Computed values

## V3SbRh12 [Im-3m, No. 229]
OFR2 results
calculated band gap: 0.00 eV